DFT results

Mo1 Si6 W2, (100) slab, thickness ≈ 12 Å, indexed as {112} in the underlying tetragonal cell, Al substituted for the outermost Si
functional: GGA-PBEsol
density of states within about 0.2 eV of the Fermi level: 0.555 states/eV per atom

B1 C1 Sc1, (11-20) slab, approximately 7 Å thick, with Hf on the outermost Sc sites
functional: GGA-PBEsol
density of states within about 0.2 eV of the Fermi level: 0.258 states/eV per atom